r²SCAN gives Ce₆CoSi₃ (Immm, #71) a calculated density of 6.68 g cm⁻³, a crystal binding energy relative to isolated atoms of 4.71 eV atom⁻¹ and a density of states at the Fermi level of 1.46 per eV per atom.
r2SCAN+rVV10 gives Cs₂CuMnF₆ (I4/mmm, #139) a calculated density of 5.38 g cm⁻³, an E_hull (compound itself excluded from the hull) of 48 meV atom⁻¹, a crystal binding energy relative to isolated atoms of 4.16 eV atom⁻¹ and a density of states at the Fermi level of 0.15 per eV per atom.
PBEsol gives NdPd₂Ag₅ (I4/mmm, #139) a calculated density of 10.62 g cm⁻³ and a density of states at the Fermi level of 0.20 per eV per atom.
PBE gives karelianite (V₂O₃) a calculated density of 5.07 g cm⁻³, an E_hull (compound itself excluded from the hull) of -25 meV atom⁻¹, a crystal binding energy relative to isolated atoms of 6.30 eV atom⁻¹ and a density of states at the Fermi level of 0.69 per eV per atom. Measurements on V2O3 (R-3c) find a density of 4.87 g/cm³ (corundum, given as specific gravity) and a cohesive energy of 6.2 eV per atom (heat of atomization of crystalline solid).
r²SCAN gives Ta₂W₅Ni₂ (I4/mmm, #139) a calculated density of 17.02 g cm⁻³, an E_hull (compound itself excluded from the hull) of 31 meV atom⁻¹, a crystal binding energy relative to isolated atoms of 7.35 eV atom⁻¹ and a density of states at the Fermi level of 0.41 per eV per atom.
r²SCAN gives Cu₂HgSe₂ (P2₁/c, #14) a calculated density of 7.45 g cm⁻³, an E_hull (compound itself excluded from the hull) of 23 meV atom⁻¹ and a crystal binding energy relative to isolated atoms of 2.84 eV atom⁻¹.
r²SCAN gives Na₂CrF₆ (P4₂/mnm, #136) a calculated density of 2.99 g cm⁻³, an E_hull (compound itself excluded from the hull) of -52 meV atom⁻¹ and a crystal binding energy relative to isolated atoms of 4.16 eV atom⁻¹.
r²SCAN gives YFe2B2 (I4/mmm) (no spin) a calculated density of 6.05 g cm⁻³, a crystal binding energy relative to isolated atoms of 5.43 eV atom⁻¹ and a density of states at the Fermi level of 1.22 per eV per atom.
r²SCAN predicts that AgMgVO₄ (R3̄, #148) has a calculated density of 4.26 g cm⁻³ and a crystal binding energy relative to isolated atoms of 5.15 eV atom⁻¹.
r2SCAN+rVV10 gives CsPdThCl₇ (Pm, #6) a calculated density of 3.99 g cm⁻³, an E_hull (compound itself excluded from the hull) of 68 meV atom⁻¹ and a crystal binding energy relative to isolated atoms of 4.03 eV atom⁻¹.
r2SCAN+rVV10 predicts that KHgAs (P63/mmc) has a calculated density of 6.01 g cm⁻³, an E_hull (compound itself excluded from the hull) of -40 meV atom⁻¹, a crystal binding energy relative to isolated atoms of 2.02 eV atom⁻¹ and a density of states at the Fermi level of 0.03 per eV per atom.
PBE gives FeTaO₄ (P2/c, #13) a calculated density of 6.57 g cm⁻³, an E_hull (compound itself excluded from the hull) of 37 meV atom⁻¹ and a crystal binding energy relative to isolated atoms of 6.41 eV atom⁻¹.
r2SCAN+rVV10 predicts that SrIn₂Te₂Cl₂ (P3m1, #156) has a calculated density of 4.52 g cm⁻³, an E_hull (compound itself excluded from the hull) of 47 meV atom⁻¹ and a crystal binding energy relative to isolated atoms of 3.58 eV atom⁻¹.
r2SCAN+rVV10 gives AcAuSn (P6₃mc, #186) a calculated density of 10.53 g cm⁻³, a crystal binding energy relative to isolated atoms of 4.64 eV atom⁻¹ and a density of states at the Fermi level of 0.211 per eV per atom.
r²SCAN predicts that KTlTe (P6₃/mmc, #194) has a calculated density of 5.84 g cm⁻³ and a crystal binding energy relative to isolated atoms of 2.48 eV atom⁻¹.
r²SCAN predicts that VMnNi2Sb2 (I-42d) has a calculated density of 7.63 g cm⁻³, an E_hull (compound itself excluded from the hull) of -2 meV atom⁻¹, a crystal binding energy relative to isolated atoms of 4.04 eV atom⁻¹ and a density of states at the Fermi level of 0.63 per eV per atom.